Computed values

[DFT (PBEsol)] Rb2NaInF6 (Fm-3m): lowest optical-branch frequency at the BZ center (negative for an imaginary mode) = 16.23 cm^-1
[DFT (PBEsol)] AlBN2 (P3m1), uniaxial strain ε = -0.75% along [1-100]: ν_VRH = 0.261, longitudinal acoustic velocity (polycrystalline average) = 11.60 km/s, transverse acoustic velocity v_T in polycrystalline form = 6.592 km/s, Debye characteristic temperature from elastic data = 1083 K